Ca6Ge2N [Fm-3m]
functional: r²SCAN
⟨V_Bader⟩(Ca): 16.0 Å^3
⟨V_Bader⟩(Ge): 51.1 Å^3
⟨V_Bader⟩(N): 17.5 Å^3